- α-Al2O3 (R-3c), Zr-on-Al substitution adjacent to a Ge-on-Al substitution, charge +1, spin 1/2, about C3 symmetry, nucleus: Al with 6 O at 1.82 to 2.03 Å, 3.76 Å from the atom with the most spin, mean of 3 alike: r2SCAN on HSE06 geometries (remark: this charge is never the stable one) quadrupole coupling constant CQ(²⁷Al) 3.60 MHz, net spin within the atom's Voronoi cell 0.003 electrons
- AlN, Mo-on-Al substitution, charge +1, spin 1, about C3v symmetry, nucleus: Al with 4 N at 1.89 to 1.91 Å, 3.22 Å from the atom with the most spin, mean of 3 alike: r2SCAN on HSE06 geometries quadrupole coupling constant CQ(²⁷Al) 1.89 MHz, net spin within the atom's Voronoi cell 0.010 electrons